Simulation summary

With DFT-PBEsol, we obtain for the band of the O-H stretch of weakly hydrogen-bonded OH bonded to Si (the lower in wavenumber of 2 such; one mode per cell) at the reacting site after the step Mg-O-H* + HfCl4 → Mg-O-HfCl3* + HCl (earlier: MgCp2 binds at O-H and loses Cp as CpH, then H2O replaces the grafted group's Cp with OH, releasing CpH) on SiO2(101) (α-cristobalite, 4.9 single silanols/nm²) (lateral cell size 1.6 nm²) (remark: not checked against measurements; the product may have lower forms; rough, from few k-points) an infrared intensity (per cell, summed over both in-plane directions) of 380 km/mol.